PtSiS in P2$_{1}$3, no. 198 was studied in HSE, where its theoretical least direct gap equals 2.21 eV.